NdZnAsO in No. 129 | r2SCAN meta-GGA | electronic permittivity by r2SCAN: 8.84
Sr8Bi4OF2 in No. 139 | r2SCAN meta-GGA | density: 5.86 g/cm³ | energy above competing phases: 22 meV/atom | cohesive energy: 3.87 eV/atom